DFT results

Calculations on Y$_{3}$In$_{3}$Se$_{5}$S (Cm) with HSE06 hybrid DFT (remark: doubtful: it includes the strain energy of another functional's geometry) yield an E$_{mix}$ (ref. YInSe$_{2}$ and YInS$_{2}$, both R3m) of -0.770 meV atom⁻¹.

With DFT (PBEsol), we obtain for Pd replacing Pt ($\mathrm{Pd_{Pt}}$) in PtAg$_{3}$ (P$\bar{6}$m2) (1 in 9) a DOS near E$_{F}$ (about ±0.4 eV) of 0.339 states/eV per atom.

With HISS, we obtain for the CoPdNi(100) surface (C2/m) (15.9 Å film) (remark: doubtful: it includes the strain energy of another functional's geometry) a specific surface energy of 1.28 J/m2.

Calculations on the CoNi$_{2}$(001) surface (Immm) (3.7 Å film) with DFT (PBEsol) yield an avg. NN distance r$_{NN}$ of 2.325 Å, a slab thickness between the outermost nuclei of 2.282 Å and a minimum interatomic distance of 2.282 Å.

Calculations on the CdHg$_{2}$S$_{3}$(100) surface (Cmc2$_{1}$) (12.4 Å film) with HISS+SOC yield an electron affinity χ of 3.75 eV.

With HSE12, we obtain for the (11-20) surface of MgAu2AgAl2 (P-3m1) (9.0 Å film) a calculated band-gap energy of 0.00 eV.

With r²SCAN+SOC, we obtain for La substituting for Ta in Ta3Sn (Pm-3n) (1 in 24) (remark: doubtful: it includes the strain energy of another functional's geometry) a ΔE$_{sub}$ of 2.33 eV.

Calculations on the TiMoSi$_{4}$(001) surface (C2/m) (21.2 Å film) with r2SCAN meta-GGA yield a specific surface energy of 1.32 J/m2.

Calculations on a (010)-oriented slab of Ti$_{5}$TaCo$_{6}$ (about 12 Å thick ({110} on the underlying cubic axes), with Pt for the outermost Co) with HSE06 hybrid DFT yield a magnetic moment per atom of 0.45 μ_B/atom.

Calculations on the (101) surface of K2MnCl4Br2 (I4/mmm) (17.0 Å film) with r²SCAN+rVV10 yield a maximum local spin moment of 3.063 μB.

Calculations on Y6BiAs2S3 (P-1) with HSE06 hybrid DFT yield a DOS near E$_{F}$ (about ±0.4 eV) of 0.290 states/eV per atom.

Calculations on YSc$_{2}$AlInN$_{5}$ (C2/m) with r2SCAN meta-GGA yield a mass density of 5.532 g/cm3, an avg. NN distance r$_{NN}$ of 2.188 Å, an a-axis lattice constant of 5.541 Å, a b lattice parameter of 16.14 Å, a unit cell dimension c of 5.531 Å and a β angle of the conventional unit cell of 108.5 degrees.

Calculations on a neutral Sb vacancy ($\mathrm{V_{Sb}}$) (site 3 of 4) in SnGeSb$_{4}$Te$_{8}$ (Pm) (28-atom cell) with rVV10 yield a calculated HOMO-LUMO gap of 0.000 eV.

Calculations on the GaAl$_{2}$BN$_{4}$(100) surface (I$\bar{4}$) (10.6 Å film) with r²SCAN+D3(BJ)-ATM (remark: doubtful: the gap is so narrow that the bands may be crossed or inverted) yield a calculated band-gap energy of 0.13 eV.

Calculations on an atomically thin sheet of ErSCl (Pmmn) (2 layers) with rVV10 yield a magnetic moment per atom of 1.00 μ_B/atom.

Calculations on the bcc V(111) surface (16.2 Å film) with PET-OMAD-S (machine-learned potential) yield a specific surface energy of 2.77 J/m2. Experiment gives V (bcc, Im-3m) a mean surface energy of 2.5 J/m².